DFT results

1. initially bare TiN(100), after 5.6 exchanges per nm² of N for O, one impact of a neutral 25 eV Ar atom, impinging along the normal, 0.1 Å from the highest Ti atom, its line 0.10 Å from an Ti 0.2 Å down from the top and 1.94 Å from an N at the top, 0 K slab, depth counted downward from the host's highest atom, negative above it: r2SCAN molecular dynamics (remark: one trajectory, not a mean) E_kin of the slab at 1.2 fs 0.00 eV, E_kin of the slab at 7.1 fs 0.00 eV, E_kin of the slab at 13 fs 0.00 eV, E_kin of the slab at 18.9 fs 0.01 eV, E_kin of the slab at 24.9 fs 0.37 eV, E_kin of the slab at 28.7 fs 4.06 eV
2. α-quartz SiO2 [P3221], B on Si's site next to S on O's site, charge 0, spin 1/2, about C1 symmetry: HSE integrated spin density summed over all B sites 0.00 electrons, integrated spin density summed over all O sites 0.12 electrons, integrated spin density summed over all S sites 0.87 electrons, integrated spin density summed over all Si sites 0.01 electrons
3. Ru [Fm-3m], sulfur replacing ruthenium at the intrinsic stacking fault on the (111) plane: RPBE on rescaled r2SCAN geometries (VASP) (remark: not checked against measurements; the reference site may not be converged; a lower structure may be missing) E_seg at the site nearest the fault plane, negative for binding 0.475 eV, segregation energy at the lowest-energy site near the fault (negative = bound) 0.001 eV
4. the reaction MoCp2Cl2(g) + 2 chd(g) → Mo(s) + 2 C6H6(g) + 2 CpH(g) + 2 HCl(g), chd: 1,3-cyclohexadiene: optB88-vdW//rev-vdW-DF2 (remark: this method missed its lab check, putting depositions too far uphill) reaction energy (electronic) 0.88 eV, free energy change of the reaction at 200 °C, 1 bar of each gas -1.57 eV, free energy change of the reaction at 300 °C, 1 bar of each gas -2.01 eV, free energy change of the reaction at 400 °C, 1 bar of each gas -2.45 eV